Calculated properties

Sn2Pd4CaSr [P-6m2, No. 187] | r²SCAN | nearest neighbours (Pd–Sn): 2.71 Å | nearest neighbours (Ca–Pd): 2.89 Å | nearest neighbours (Sr–Pd): 3.15 Å
RhNi2Cu3O6 [C2/m, No. 12] | r²SCAN+U | nearest neighbours (Cu–O): 1.82 Å | nearest neighbours (Rh–O): 1.99 Å | nearest neighbours (Ni–O): 2.02 Å